| formula | space group | system | theory | result |
|---|---|---|---|---|
| MoHfN2 | P-6m2, #187 | - | optB86b-vdW | basal-plane resistivity scaling figure of merit (ρ0λ) 24.12 10⁻¹⁶ Ω m²; ρλ along the c-axis 93.24 10⁻¹⁶ Ω m² |
| rocksalt NbC | Fm-3m, #225 | +1.5% uniaxial strain along [001], other dimensions held | r2SCAN | basal-plane resistivity scaling figure of merit (ρ0λ) 7.196 10⁻¹⁶ Ω m²; ρλ along the c-axis 7.307 10⁻¹⁶ Ω m²; energy difference ΔE with respect to the unstrained lattice 4.884 meV per atom; axial stress under uniaxial loading (tensile positive) 9.153 GPa |
| Ga2Y | P6/mmm, #191 | - | r2SCAN | basal-plane resistivity scaling figure of merit (ρ0λ) 14.36 10⁻¹⁶ Ω m²; ρλ along the c-axis 18.65 10⁻¹⁶ Ω m² |
| alpha-Sc | - | - | PBEsol | basal-plane resistivity scaling figure of merit (ρ0λ) 13.60 10⁻¹⁶ Ω m²; ρλ along the c-axis 5.059 10⁻¹⁶ Ω m² |
| Zr2CN | P4/mmm, #123 | - | PBEsol | basal-plane resistivity scaling figure of merit (ρ0λ) 11.71 10⁻¹⁶ Ω m²; ρλ along the c-axis 10.58 10⁻¹⁶ Ω m² |
| AlB2-type VB2 | P6/mmm, #191 | at 15 GPa | PBEsol | basal-plane resistivity scaling figure of merit (ρ0λ) 7.297 10⁻¹⁶ Ω m²; ρλ along the c-axis 6.160 10⁻¹⁶ Ω m² |
| W2Nb | P-3m1, #164 | - | PBEsol | basal-plane resistivity scaling figure of merit (ρ0λ) 7.795 10⁻¹⁶ Ω m²; ρλ along the c-axis 7.926 10⁻¹⁶ Ω m² |
| Pd | Fm-3m | +1.2% uniaxial strain along [001] | PBE | basal-plane resistivity scaling figure of merit (ρ0λ) 4.365 10⁻¹⁶ Ω m²; ρλ along the c-axis 4.330 10⁻¹⁶ Ω m²; energy difference ΔE with respect to the unstrained lattice 0.584 meV per atom; axial stress under uniaxial loading (tensile positive) 0.978 GPa |
| IrWTa2 | P4/mmm, #123 | - | r2SCAN | basal-plane resistivity scaling figure of merit (ρ0λ) 10.09 10⁻¹⁶ Ω m²; ρλ along the c-axis 12.46 10⁻¹⁶ Ω m²; νH 0.349; longitudinal sound speed in the polycrystalline material 4.615 km s⁻¹; polycrystalline transverse sound velocity 2.220 km s⁻¹; Debye temperature ΘD from the average sound velocity 292.1 K |
| Ag3LaB2 | P6/mmm, #191 | - | PBEsol | basal-plane resistivity scaling figure of merit (ρ0λ) 12.43 10⁻¹⁶ Ω m²; ρλ along the c-axis 8.199 10⁻¹⁶ Ω m²; νH 0.311; longitudinal sound speed in the polycrystalline material 4.857 km s⁻¹; polycrystalline transverse sound velocity 2.542 km s⁻¹; Debye temperature ΘD from the average sound velocity 339.5 K |
| Al | - | +1.5% biaxial strain in the (001) plane, other dimensions held | r2SCAN | basal-plane resistivity scaling figure of merit (ρ0λ) 5.223 10⁻¹⁶ Ω m²; ρλ along the c-axis 5.505 10⁻¹⁶ Ω m² |
| Ru2TaTi | P4/mmm, #123 | - | r2SCAN | basal-plane resistivity scaling figure of merit (ρ0λ) 11.36 10⁻¹⁶ Ω m²; ρλ along the c-axis 9.770 10⁻¹⁶ Ω m² |
| B2 LaMg | Pm-3m, #221 | +1% uniaxial strain along [001] | PBEsol | basal-plane resistivity scaling figure of merit (ρ0λ) 14.45 10⁻¹⁶ Ω m²; ρλ along the c-axis 14.57 10⁻¹⁶ Ω m²; energy difference ΔE with respect to the unstrained lattice 0.221 meV per atom; axial stress under uniaxial loading (tensile positive) 0.229 GPa |
| hcp Ag | P6_3/mmc, #194 | +1% biaxial strain in the (0001) plane | PBEsol | basal-plane resistivity scaling figure of merit (ρ0λ) 8.155 10⁻¹⁶ Ω m²; ρλ along the c-axis 8.650 10⁻¹⁶ Ω m²; mean in-plane stress σ∥ (positive = tensile) 1.871 GPa |
| Mo2Ta2CN | I-4m2, #119 | - | PBEsol | basal-plane resistivity scaling figure of merit (ρ0λ) 12.67 10⁻¹⁶ Ω m²; ρλ along the c-axis 11.50 10⁻¹⁶ Ω m²; νH 0.264; longitudinal sound speed in the polycrystalline material 6.219 km s⁻¹; polycrystalline transverse sound velocity 3.520 km s⁻¹; Debye temperature ΘD from the average sound velocity 501.4 K |
| TiNbN2 | P-6m2, #187 | - | r2SCAN | basal-plane resistivity scaling figure of merit (ρ0λ) 16.23 10⁻¹⁶ Ω m²; ρλ along the c-axis 7.074 10⁻¹⁶ Ω m² |